Simulation summary

compound & space group & functional & remark & result \\
\hline
BaAgAu₂Sn & I4̄m2, tetragonal & r²SCAN & - & ħω_p 4.50 eV; root mean square (RMS) electron velocity on the Fermi surface 6.84 ×10⁵ m/s; ρ_0 × λ 18.0 ×10⁻¹⁶ Ω m²; minimum plasma frequency 3.27 eV; largest principal plasma frequency 5.00 eV; ρ_0λ along the best axis 14.8 ×10⁻¹⁶ Ω m² \\
Hf4CuSi & P4/mcc & r²SCAN & - & principal EFG component V_zz at the Hf site 10.8 ×10²¹ V/m²; η_Q(Hf) 0.30; magnitude of the Hf quadrupole coupling constant 881 MHz; highest NQR transition frequency for Hf 187 MHz; principal EFG component V_zz at the Cu site 3.13 ×10²¹ V/m²; η_Q(Cu) 0.00 \\
Ba₄BiTe₃ & Pm3̄m, cubic & HSE & - & max abs(m) in Bi atomic spheres 0.52 μ_B \\
Sc₅ON₄ & Immm, orthorhombic & r²SCAN & - & lightness in the CIE L*a*b* color space 38; CIELAB a* -5; color parameter b* -23; CIE 1976 a,b chroma 24 \\
Sc₃Cu₃GeSi₂ & P6̄2m, hexagonal & r²SCAN & - & principal EFG component V_zz at the Sc site 2.09 ×10²¹ V/m²; η_Q(Sc) 0.76; magnitude of the Sc quadrupole coupling constant 11.1 MHz; highest NQR transition frequency for Sc 2.23 MHz; principal EFG component V_zz at the Cu site -1.00 ×10²¹ V/m²; η_Q(Cu) 0.01 \\
RaCN₂ & R3̄m, rhombohedral & r2SCAN shifted to the HSE06 gap & - & refractive index perpendicular to the c axis at 589 nm 1.65; refractive index for 589 nm light polarised parallel to the c-axis 2.09 \\
Ta₃Rh & Pm3̄n, cubic & r²SCAN & - & principal EFG component V_zz at the Ta site 17.9 ×10²¹ V/m²; η_Q(Ta) 0.00; magnitude of the Ta quadrupole coupling constant 1372 MHz; highest NQR transition frequency for Ta 294 MHz; principal EFG component V_zz at the Rh site 0.00 ×10²¹ V/m² \\
CaIrIn₆ & P4/mmm, tetragonal & r²SCAN & - & bare conduction-electron plasma energy E_p 5.08 eV; lowest bulk plasmon energy 12.06 eV; total solar absorptance of an opaque surface 38 %; daylight transmittance of a 10 nm film 18 %; width of the hyperbolic region 0.00 eV; mean imaginary part of the interband dielectric function from 800 to 2500 nm 31 \\
C₂H₁₂F₄N₂O₂V & P2₁, monoclinic & r2SCAN+U+rVV10 & - & N 2p electron count per atom (filled states) 3.9; N 2p-band center vs. VBM (occupied states) -8.37 eV; H 1s electron count per atom (filled states) 0.5; H 1s-band center vs. VBM (occupied states) -7.45 eV; V 3d electron count per atom (filled states) 2.9; V 3d-band center vs. VBM (occupied states) -3.41 eV \\
MnNi₅Te & P4/mmm, tetragonal & r²SCAN & - & nearest-neighbour Mn–Ni distance 2.51 Å; shortest Ni–Ni distance 2.51 Å; nearest-neighbour Ni–Te distance 2.56 Å \\
CaMnIn₅ & P4/mmm, tetragonal & r²SCAN & - & K_0 46 GPa \\
ScInS₂ & P6₃/mmc, hexagonal & r²SCAN & - & nearest-neighbour Sc–S distance 2.59 Å; nearest-neighbour In–S distance 3.14 Å \\
Tl₃GeF₇ & Cm, monoclinic & r2SCAN+rVV10 & - & energy above the ground-state hull 36 meV atom⁻¹; E_coh per atom 3.92 eV per atom; crystallographic density D_x 6.90 g/cm3; formation energy with SOC -2.293 eV per atom \\
AgCuZrS₃ & Pnma, orthorhombic & r2SCAN with spin–orbit coupling & - & VB spin splitting 0.00 meV; k-linear spin-splitting coefficient of the valence band 0.00 eV Å; SOC-induced conduction-band spin splitting 0.00 meV; linear spin-splitting coefficient of the conduction band 0.00 eV Å \\
In₂Sn₅Bi₂ & C2/m, monoclinic & r2SCAN+rVV10 & - & real relative permittivity (n² − k²) at 633 nm -31; imaginary part of the dielectric constant at a wavelength of 633 nm 32 \\
UNi₂Si₂ & I4/mmm, tetragonal & r²SCAN & - & U 6d electron count per atom (filled states) 3.0; occupied U 6d band center relative to the Fermi level -3.40 eV; U 5f electron count per atom (filled states) 2.8; occupied U 5f band center relative to the Fermi level -0.93 eV; Ni 3d electron count per atom (filled states) 8.8; occupied Ni 3d band center relative to the Fermi level -2.44 eV \\
TiTa₂W & Fm3̄m, cubic & r²SCAN & - & formation energy per atom -0.02 eV per atom \\
Ca₃Fe₄Ge₄ & I4̄3m, cubic & r²SCAN & - & formation energy per atom -0.34 eV per atom \\
Zr₆CuIn₂ & P6̄2m, hexagonal & r²SCAN & - & worst-axis ρ_0λ 35.1 ×10⁻¹⁶ Ω m² \\
KTiF₄ & Pnma, orthorhombic & r2SCAN+U & - & electron effective mass along the c axis 15 m_e; electron mass parallel to the b-axis 32 m_e \\
Ni₃CuGe & Cmcm, orthorhombic & r²SCAN & - & DOS at the Fermi level 0.50 per eV per atom \\
C12H14CoN4O5Se2 & P-1 & HSE & - & calculated bandgap 2.29 eV \\
Ba₂Al₃Si & Pmm2, orthorhombic & r²SCAN & - & worst-axis ρ_0λ 40.4 ×10⁻¹⁶ Ω m² \\
Mn(SO₄)F & P1̄, triclinic & r2SCAN+U & - & Mn 3d electron count per atom (filled states) 4.8; Mn 3d-band center vs. VBM (occupied states) -3.44 eV; S 3p electron count per atom (filled states) 1.2; S 3p-band center vs. VBM (occupied states) -6.74 eV; O 2p electron count per atom (filled states) 4.9; O 2p-band center vs. VBM (occupied states) -3.49 eV \\
La5Pt & Cm & r²SCAN & elastically unstable & elastic stiffness constant C46 -10.3 GPa \\
C12H14N2NiO8 & P-1 & r2SCAN+rVV10 shifted to the HSE06 gap & - & index of refraction at 589 nm approximately perpendicular to the bc-plane 1.52; refractive index at 589 nm for light polarized at 44° to b 1.84; refractive index (589 nm, 34° from c) 2.03 \\
Ti2TeSe6 & C2/m & r2SCAN+rVV10 & - & elastic stiffness constant C46 18.8 GPa \\
ZrVS₄ & C2/m, monoclinic & r2SCAN+rVV10 & - & magnitude of the V quadrupole coupling constant 3.87 MHz; highest NQR transition frequency for V 0.823 MHz \\
RbLiOsCl₆ & P312, trigonal & r2SCAN+rVV10 & - & Rb 4p electron count per atom (filled states) 6.0; Rb 4p-band center vs. VBM (occupied states) -10.37 eV; Os 5d electron count per atom (filled states) 6.0; Os 5d-band center vs. VBM (occupied states) -3.61 eV; Cl 3p electron count per atom (filled states) 5.5; Cl 3p-band center vs. VBM (occupied states) -3.36 eV \\
ScMnPdPt & Pmmm & r²SCAN & - & largest spin magnetic moment in an atom-centered sphere 4.06 μ_B \\
CdS₂O₆F₂ & P3̄, trigonal & r2SCAN+rVV10 & - & Cd 4d electron count per atom (filled states) 10; Cd 4d-band center vs. VBM (occupied states) -5.61 eV; S 3p electron count per atom (filled states) 1.3; S 3p-band center vs. VBM (occupied states) -6.16 eV; O 2p electron count per atom (filled states) 4.9; O 2p-band center vs. VBM (occupied states) -2.83 eV \\
Na₂Ca₃NpO₆ & C2/m, monoclinic & r²SCAN & - & formation energy per atom -2.94 eV per atom \\